Calculated properties

Formula; Space group; Case; Theory; Result; measured
GaNi2As; #31; (100) surface, 3.4 Å slab; PBE; calculated band gap 0.00 eV; -
GaAlNP; R3m; (11-20) surface, 5.3 Å film; MACE-MPA-0 (machine-learned potential); surface energy 0.73 J/m²; -
B3 beryllium selenide; -; -; r²SCAN+D3(BJ); "calculated widest gap near the Fermi level 3.096 eV; calculated gap between filled and empty levels 3.096 eV"; band gap = 4.3 eV (adamantine, 300 K)
ordered MgSn0.25Ge0.25Si0.5N2; #1; -; GLLB-SC; calculated band gap 4.90 eV; -